DFT results

According to PBE+D3(BJ), K2CuF4 in P21/c has a calculated VBM–CBM gap of 1.16 eV.
According to DFT-r2SCAN, CoAgAl2 in #123 (-1% [001] uniaxial strain) has a net magnetization of 0.17 μB per atom.
At the GFN1-xTB (tight binding) level, γ-silicon nitride (+2.4% biaxial (001) strain at constant perpendicular cell length) shows a m_h* (harmonic average over directions) of 0.860 m0, a ΔE vs. the undeformed cell of 18.21 meV/atom and an average of the two in-plane principal stresses (tension taken as positive) of 12.75 GPa.
At the DFT-PBE level, Sn3Si5 in #160 ((0001) biaxial strain, ε = +1%) shows a lattice strain perpendicular to the (0001) planes of -0.416 %.
According to DFT-PBEsol, Na3SbS4 (sodium thioantimonate) in #217 (remark: doubtful) has a CBM effective mass of 0.76 m0.
According to PET-OMat-S (machine-learned potential), Ti2TaMoRu4 in #123 has a ΔE_f of -0.35 eV atom⁻¹.
According to DFT-PBE, WMo6C7 in Cm (+2% biaxial strain in the (100) plane, other dimensions held) has a density of states N(E) averaged over approximately E_F ± 0.4 eV of 0.236 states/eV per atom and an average of the two in-plane principal stresses (tension taken as positive) of 15.22 GPa.
According to PW91, Cd3SSeTe in #156 has a cell volume per atom of 30.6 Å³/atom.